Crystal  Symmetry  Theory  Remark  Mixing energy relative to LiS and NaS in the I4/mmm structure [meV atom⁻¹]
ordered Na0.25Li0.75S  C222, #21  DFT (PBEsol)  doubtful: the cell and its end members may not have kept one structure  16.75